First-principles data

InGa2P2Bi (P3m1), neutral Ga self-interstitial, 24-atom host supercell, chemical potentials taken from the elemental phases | PBEsol | formation energy 1.39 eV
NiPS3 (nickel phosphorus trisulfide) (C2/m), neutral Ni vacancy, 30-atom host supercell, chemical potentials taken from the elemental phases | vdW-DF2 (remark: doubtful: it includes the strain energy of another functional's geometry) | formation energy 1.12 eV
WMoS2Se2 (P-6m2), neutral S vacancy, 24-atom host supercell, chemical potentials taken from the elemental phases | LDA (remark: doubtful: it includes the strain energy of another functional's geometry) | formation energy 3.85 eV
GeSi4C (P3m1), neutral Si vacancy (next to 1 Ge and 3 Si), 24-atom cell, from the pure elements | SevenNet-l3i5 (machine-learned potential) | formation energy 0.91 eV
In4AlPAs4 (Cm), neutral In vacancy (site 1 of 4), 30-atom host supercell, chemical potentials taken from the elemental phases | PBEsol | formation energy 3.39 eV
ZrTiN2 (R-3m), neutral Zr-on-Ti antisite, 28-atom cell, from the pure elements | PBE | formation energy 0.07 eV
GeSi2 (C2/m), neutral Si vacancy (next to 2 Ge and 2 Si), under -3% of biaxial strain in the (001) plane ({311} on the underlying cubic axes), 36-atom cell, Ge-rich | LDA | formation energy 2.80 eV
MoSiC2 (P-4m2), neutral F interstitial defect, (001) biaxial strain ε = +1% (indexed on the ordered crystal's axes), 32 atoms per cell, elemental reference states | PBE | formation energy 0.09 eV